First-principles data

Crystal & Space group & Case & Theory & N(E) within ~0.4 eV of EF [states/eV per atom] & Spin polarization near the Fermi level [%] & max. atomic spin moment ms [μB] \\
\hline
Ta2Cr3NbC6 & Pmmm & under uniaxial strain of +1.5% in the [010] direction & LAK & 0.228 & 28.65 & 2.607 \\